Computed values

H3PO4-mediated Si–Ge bond hydrolysis in Si(OH)3–GeH3 (SiGe cluster model) in water, 3 further explicit waters, etchant at 1 mol/L, associative path by PBE0-D3(BJ)/SMD//B3LYP-D4 (remark: this method missed its lab check; ωB97M-V's barriers for Ge and SiGe are far above those from measured etch rates) -> Gibbs energy of activation at 25 °C taken as the largest increase from the reactants or any preceding minimum 84.9 kJ mol⁻¹, common logarithm of the transition-state theory (TST) rate per bond per second in 1 molar etchant at 25 °C -2.1
bare m-ZrO2(-111) surface, reacted GeCl4 (split into Cl3Ge (on O and Zr) and Cl (on Zr)), coverage 0.75 per nm² by r2SCAN on r2SCAN+rVV10 geometries (remark: other products may be lower) -> E_vac(with adsorbate) − E_vac(without adsorbate) 0.07 eV
beta-gallium(III) oxide, In_Ga–Ca_Ga center, charge +1, spin 1, on the Ga site with 6 O at a mean 2.00 Å and the Ga site with 6 O at a mean 2.00 Å, about C1 symmetry, nucleus: Ga with 6 O at 1.92 to 2.08 Å, 2.08 Å from the atom with the most spin by DD-PBE0 on HSE06 geometries -> CQ(⁶⁹Ga) 18.7 MHz, atomic spin population (Voronoi partitioning) -0.005 electrons
4H-SiC (P63mc), Ga on Si's site next to S on C's site, in its lowest form at each charge by DFT-HSE06 (remark: not checked against measurements) -> V_rel (q = 0) 14.0 Å³, rate of change of formation energy with (001) in-plane biaxial tensile strain at charge 0 -404 meV/%, rate of change of the formation energy with uniaxial-stress tensile strain along [100], q = 0, lowest value over orientations -165 meV/%, dE_f/dε for uniaxial stress ∥ [100] (ε > 0 in tension, q = 0, max. over orientations) -149 meV/%
HfF4 in the amorphous phase, ligand transfer F* + SiCl3(CH3) → Cl* + SiFCl2(CH3), which hands Cl to a top Hf atom (originally bonded to 6 F), 1.39 nm² cell by rev-vdW-DF2//r2SCAN+rVV10 (remark: r2SCAN+rVV10 missed its lab check on barriers; one site of one small amorphous model) -> activation barrier relative to the adsorbed state 0.58 eV, energy of the TS referenced to the separated reactants 0.12 eV, activation energy of the reverse reaction, measured from the adsorbed products 0.74 eV, effective barrier including desorption, defined as the largest rise from any state to a later state 0.58 eV
cubic yttria, Al_Y–Al_Y center, charge +1, spin 1/2, on the Y site with 6 O at a mean 2.28 Å and the Y site with 6 O at a mean 2.28 Å, about C1 symmetry, nucleus: O with 1 Al at 1.85 Å and 3 Y at 2.34 to 2.38 Å, 2.48 Å from the atom with the most spin by DFT-HSE06 (remark: a lower, rearranged state exists) -> principal component of A(¹⁷O) with the smallest absolute value -8.01 MHz, principal component of A(¹⁷O) with the second-largest magnitude -8.16 MHz, ¹⁷O principal hyperfine coupling constant (largest in magnitude) -58.5 MHz, A_iso^core(¹⁷O) 14.0 MHz
hydroxylated α-Al2O3(0001) surface (15.3 bridging OH nm⁻²), reaction O-SiMe3* + WF6 → O-WF5* + SiMe3F (inhibitor's displacement; following O-H* + SiMe3(NMe2) → O-SiMe3* + HNMe2; the grafted Si is bonded to one O of the surface), 1.37 nm² cell by HSE06-D3(BJ)//r2SCAN+rVV10 (remark: not checked against measurements; other bonds change too) -> ΔE_rxn from the separated reactants to the separated products -1.14 eV
monoclinic hafnia (P21/c), Rh_i, charge +2, spin 1/2, about Ci symmetry by DFT-HSE06 -> sum of Hf atomic spin populations 0.00 electrons, sum of O atomic spin populations 0.18 electrons, sum of Rh atomic spin populations 0.81 electrons